| crystal | space group | system | theory | remark | substitution energy [eV] |
|---|---|---|---|---|---|
| Zr2WTi2C5 | R3m, rhombohedral | B substituting for C (next to 3 Ti and 3 W), 1 of 20 replaced | SOGGA | - | -0.16 |
| Ti3Cu2O | P4_132, cubic | Mn substituting for Cu, 1 of 8 replaced | HSE06 hybrid DFT | doubtful: it includes the strain energy of another functional's geometry | -0.92 |